compound & case & method & remark & result \\
\hline
Ru at an W site in a-W$_2$C & mean over sites & PBEsol on r2SCAN geometries & not checked against measurements; a learned potential made the glass; sites were chosen for an easy hop of the host's atom & impurity–vacancy binding energy with a neighboring V_W (positive values mean attraction) -0.25 eV; ΔE‡ for the hop into a neighboring W vacancy 0.58 eV; difference in vacancy-mediated diffusion activation energy from W self-diffusion, taken as barrier difference less vacancy binding energy 0.05 eV \\
Ag at an W site in a-W$_2$N & mean over sites & r2SCAN & not checked against measurements; a learned potential made the glass; sites were chosen for an easy hop of the host's atom & impurity–vacancy binding energy with a neighboring V_W (positive values mean attraction) 0.14 eV \\
Rh on W's site in amorphous Ta40W35Si25 & mean over sites & PBEsol on r2SCAN geometries & not checked against measurements; a learned potential made the glass; only 2 sites gave a value; sites were chosen for an easy hop of the host's atom & impurity–vacancy binding energy with a neighboring V_W (positive values mean attraction) 0.21 eV; ΔE‡ for the hop into a neighboring W vacancy 1.20 eV; difference in vacancy-mediated diffusion activation energy from W self-diffusion, taken as barrier difference less vacancy binding energy -0.50 eV \\
Cu at an W site in a-W$_4$N & mean over sites & r2SCAN & not checked against measurements; a learned potential made the glass; sites were chosen for an easy hop of the host's atom & impurity–vacancy binding energy with a neighboring V_W (positive values mean attraction) 0.06 eV; ΔE‡ for the hop into a neighboring W vacancy 0.41 eV; difference in vacancy-mediated diffusion activation energy from W self-diffusion, taken as barrier difference less vacancy binding energy -0.46 eV \\
Al at an W site in a-W$_{64}$B$_{20}$N$_{16}$ & mean over sites & r2SCAN & not checked against measurements; a learned potential made the glass; some hops don't start from their lowest state; sites were chosen for an easy hop of the host's atom & impurity–vacancy binding energy with a neighboring V_W (positive values mean attraction) 0.22 eV \\
Rh at an W site in a-W$_{64}$B$_{20}$N$_{16}$ & mean over sites & RPBE on r2SCAN geometries & not checked against measurements; a learned potential made the glass; sites were chosen for an easy hop of the host's atom & impurity–vacancy binding energy with a neighboring V_W (positive values mean attraction) 0.14 eV; ΔE‡ for the hop into a neighboring W vacancy 0.59 eV; difference in vacancy-mediated diffusion activation energy from W self-diffusion, taken as barrier difference less vacancy binding energy -0.30 eV \\
Ti at an W site in a-W$_2$N & mean over sites & r2SCAN & not checked against measurements; a learned potential made the glass; sites were chosen for an easy hop of the host's atom & impurity–vacancy binding energy with a neighboring V_W (positive values mean attraction) 0.03 eV; difference in vacancy-mediated diffusion activation energy from W self-diffusion, taken as barrier difference less vacancy binding energy -0.99 eV \\
Ir at an W site in a-W$_{50}$Si$_{20}$N$_{30}$ & mean over sites & RPBE on r2SCAN geometries & not checked against measurements; a learned potential made the glass; the glass settled further at some sites; sites were chosen for an easy hop of the host's atom & impurity–vacancy binding energy with a neighboring V_W (positive values mean attraction) 0.27 eV \\
Ir at an W site in a-W$_2$N & mean over sites & PBEsol on r2SCAN geometries & not checked against measurements; a learned potential made the glass; some hops differ from the host atom's; sites were chosen for an easy hop of the host's atom & impurity–vacancy binding energy with a neighboring V_W (positive values mean attraction) 0.02 eV \\
Au at an W site in a-WN & mean over sites & RPBE on r2SCAN geometries & not checked against measurements; a learned potential made the glass; some hops differ from the host atom's; only 2 sites gave a value; sites were chosen for an easy hop of the host's atom & impurity–vacancy binding energy with a neighboring V_W (positive values mean attraction) -0.44 eV \\
Sn at an W site in a-WN & mean over sites & PBEsol on r2SCAN geometries & not checked against measurements; a learned potential made the glass; only 2 sites gave a value; sites were chosen for an easy hop of the host's atom & impurity–vacancy binding energy with a neighboring V_W (positive values mean attraction) 0.50 eV; difference in vacancy-mediated diffusion activation energy from W self-diffusion, taken as barrier difference less vacancy binding energy -1.40 eV \\
Mo on W's site in amorphous Ni55W45 & mean over sites & r2SCAN & not checked against measurements; a learned potential made the glass; only 1 site gave a value; sites were chosen for an easy hop of the host's atom & impurity–vacancy binding energy with a neighboring V_W (positive values mean attraction) 0.02 eV; ΔE‡ for the hop into a neighboring W vacancy 0.93 eV \\
Hf at an W site in a-WN & mean over sites & RPBE on r2SCAN geometries & not checked against measurements; a learned potential made the glass; sites were chosen for an easy hop of the host's atom & impurity–vacancy binding energy with a neighboring V_W (positive values mean attraction) -0.07 eV; ΔE‡ for the hop into a neighboring W vacancy 0.70 eV; difference in vacancy-mediated diffusion activation energy from W self-diffusion, taken as barrier difference less vacancy binding energy -0.41 eV \\
Ag at an W site in a-WN & mean over sites & RPBE on r2SCAN geometries & not checked against measurements; a learned potential made the glass; some hops differ from the host atom's; sites were chosen for an easy hop of the host's atom & impurity–vacancy binding energy with a neighboring V_W (positive values mean attraction) -0.15 eV \\
Ir at an W site in a-W$_2$C & mean over sites & PBEsol on r2SCAN geometries & not checked against measurements; a learned potential made the glass; sites were chosen for an easy hop of the host's atom & impurity–vacancy binding energy with a neighboring V_W (positive values mean attraction) -0.23 eV; ΔE‡ for the hop into a neighboring W vacancy 0.49 eV; difference in vacancy-mediated diffusion activation energy from W self-diffusion, taken as barrier difference less vacancy binding energy -0.06 eV \\
Si on W's site in amorphous W4N & mean over sites & PBEsol on r2SCAN geometries & not checked against measurements; a learned potential made the glass; sites were chosen for an easy hop of the host's atom & impurity–vacancy binding energy with a neighboring V_W (positive values mean attraction) 0.08 eV; ΔE‡ for the hop into a neighboring W vacancy 0.46 eV; difference in vacancy-mediated diffusion activation energy from W self-diffusion, taken as barrier difference less vacancy binding energy -0.29 eV \\
Re at an W site in a-W$_2$N & mean over sites & r2SCAN & not checked against measurements; a learned potential made the glass; sites were chosen for an easy hop of the host's atom & impurity–vacancy binding energy with a neighboring V_W (positive values mean attraction) 0.09 eV; ΔE‡ for the hop into a neighboring W vacancy 1.97 eV; difference in vacancy-mediated diffusion activation energy from W self-diffusion, taken as barrier difference less vacancy binding energy 0.20 eV \\
Ta on W's site in amorphous W2N & mean over sites & PBEsol on r2SCAN geometries & not checked against measurements; a learned potential made the glass; sites were chosen for an easy hop of the host's atom & impurity–vacancy binding energy with a neighboring V_W (positive values mean attraction) 0.12 eV; difference in vacancy-mediated diffusion activation energy from W self-diffusion, taken as barrier difference less vacancy binding energy -0.63 eV \\
Cu at an W site in a-WSi$_2$ & mean over sites & RPBE on r2SCAN geometries & not checked against measurements; a learned potential made the glass; some hops differ from the host atom's; sites were chosen for an easy hop of the host's atom & impurity–vacancy binding energy with a neighboring V_W (positive values mean attraction) 0.24 eV; difference in vacancy-mediated diffusion activation energy from W self-diffusion, taken as barrier difference less vacancy binding energy -1.58 eV \\
Zr on W's site in amorphous WN & mean over sites & PBEsol on r2SCAN geometries & not checked against measurements; a learned potential made the glass; sites were chosen for an easy hop of the host's atom & impurity–vacancy binding energy with a neighboring V_W (positive values mean attraction) -0.15 eV; ΔE‡ for the hop into a neighboring W vacancy 0.60 eV; difference in vacancy-mediated diffusion activation energy from W self-diffusion, taken as barrier difference less vacancy binding energy -0.44 eV \\
Mg on W's site in amorphous WN & mean over sites & RPBE on r2SCAN geometries & not checked against measurements; a learned potential made the glass; only 2 sites gave a value; sites were chosen for an easy hop of the host's atom & impurity–vacancy binding energy with a neighboring V_W (positive values mean attraction) 0.13 eV \\
Mo at an W site in a-W$_2$C & mean over sites & PBEsol on r2SCAN geometries & not checked against measurements; a learned potential made the glass; sites were chosen for an easy hop of the host's atom & impurity–vacancy binding energy with a neighboring V_W (positive values mean attraction) 0.00 eV; ΔE‡ for the hop into a neighboring W vacancy 0.72 eV; difference in vacancy-mediated diffusion activation energy from W self-diffusion, taken as barrier difference less vacancy binding energy -0.06 eV \\
Al at an W site in a-WN & mean over sites & PBEsol on r2SCAN geometries & not checked against measurements; a learned potential made the glass; only 1 site gave a value; sites were chosen for an easy hop of the host's atom & impurity–vacancy binding energy with a neighboring V_W (positive values mean attraction) -0.72 eV; difference in vacancy-mediated diffusion activation energy from W self-diffusion, taken as barrier difference less vacancy binding energy -0.92 eV \\
Ti at an W site in a-W$_{36}$Si$_{14}$N$_{50}$ & mean over sites & r2SCAN & not checked against measurements; a learned potential made the glass; some hops don't start from their lowest state; sites were chosen for an easy hop of the host's atom & impurity–vacancy binding energy with a neighboring V_W (positive values mean attraction) 0.02 eV; ΔE‡ for the hop into a neighboring W vacancy 0.86 eV; difference in vacancy-mediated diffusion activation energy from W self-diffusion, taken as barrier difference less vacancy binding energy -0.49 eV \\
Na at an W site in a-W$_2$N & mean over sites & PBEsol on r2SCAN geometries & not checked against measurements; a learned potential made the glass; only 1 site gave a value; sites were chosen for an easy hop of the host's atom & impurity–vacancy binding energy with a neighboring V_W (positive values mean attraction) 0.60 eV; ΔE‡ for the hop into a neighboring W vacancy 0.21 eV; difference in vacancy-mediated diffusion activation energy from W self-diffusion, taken as barrier difference less vacancy binding energy -1.99 eV \\
Si on W's site in amorphous W2C & mean over sites & PBEsol on r2SCAN geometries & not checked against measurements; a learned potential made the glass; only 2 sites gave a value; sites were chosen for an easy hop of the host's atom & impurity–vacancy binding energy with a neighboring V_W (positive values mean attraction) -0.85 eV; ΔE‡ for the hop into a neighboring W vacancy 0.58 eV; difference in vacancy-mediated diffusion activation energy from W self-diffusion, taken as barrier difference less vacancy binding energy 0.79 eV \\
Pd at an W site in a-W$_2$N & mean over sites & PBEsol on r2SCAN geometries & not checked against measurements; a learned potential made the glass; sites were chosen for an easy hop of the host's atom & impurity–vacancy binding energy with a neighboring V_W (positive values mean attraction) 0.00 eV \\
Mo at an W site in a-Ru$_{46}$W$_{28}$N$_{26}$ & mean over sites & RPBE on r2SCAN geometries & not checked against measurements; a learned potential made the glass; only 2 sites gave a value; sites were chosen for an easy hop of the host's atom & impurity–vacancy binding energy with a neighboring V_W (positive values mean attraction) -0.05 eV; ΔE‡ for the hop into a neighboring W vacancy 1.10 eV; difference in vacancy-mediated diffusion activation energy from W self-diffusion, taken as barrier difference less vacancy binding energy -0.16 eV \\